crystal, symmetry, system, method, remark, E_surf [J m-2]
CdRh₃Hf₂ (103), "P4/mmm, no. 123", -, DFT (r2SCAN), -, 1.75
In₂K₃Te₄ (21̄0), "P1̄, no. 2", -, DFT (r2SCAN), -, 0.16
L12 Al₃Lu (211), "Pm3̄m, no. 221", -, DFT (r2SCAN), -, 1.42
BiAgK₂Cl₆ (221), "Fm3̄m, no. 225", -, r2SCAN+rVV10, perhaps lowered by a distortion, 0.26
IrGe₄ (101̄1), "P3₁21, no. 152", a different cut, DFT (r2SCAN), -, 0.97
Ba₄H₆O (111), "P4₂/nmc, no. 137", -, DFT (r2SCAN), -, 0.42
AgPdHf₄ (103), "P4/mmm, no. 123", -, DFT (PBEsol), -, 1.84
ZnY₂BaO₅ (210), "Pnma, no. 62", -, DFT (r2SCAN), -, 1.19